Simulation summary

Task: estimate the DFT-PBE result for InGaAlN3 (indium gallium aluminum nitride) (Imm2).
Answer: average volume per atom 12.8 Å^3/atom

Task: estimate the SevenNet-l3i5 (machine-learned potential) result for MgGeN2 (P3m1).
Answer: average volume per atom 12.3 Å^3/atom

Q: What does revTPSS give for MnFe2Ni9 (P-3m1)?
A: The average volume per atom is 10.7 Å^3/atom.

Task: estimate the DFT-PBEsol result for In3As2Sb (Cm) (Cm order with 50% unlike pairs).
Answer: average volume per atom 30.3 Å^3/atom